DFT results

YScCu2 in P4/mmm
functional: HSE
computed bandgap: 0.00 eV

TiSe in P$\bar{6}$m2, (11$\bar{2}$0) slab, thickness t = 6.7 Å
functional: HISS
computed bandgap: 0.28 eV